{"compound": "ZB indium phosphide", "system": "P(In)-P(In) complex, in the q = +2 charge state", "method": "r2SCAN meta-GGA", "Bader charge of P (one atom 0.9 Å from the defect's centre) [e]": -0.38, "Bader charge of P (mean over 2 atoms 2.3 Å from the defect's centre) [e]": 0.05, "Bader charge of P (mean over 4 atoms 3.2 Å from the defect's centre) [e]": -0.56, "Bader charge of In (mean over 2 atoms 3.3 Å from the defect's centre) [e]": 0.81, "Bader charge of In (one atom 3.4 Å from the defect's centre) [e]": 0.83, "Bader charge of P (one atom 4.3 Å from the defect's centre) [e]": -0.56}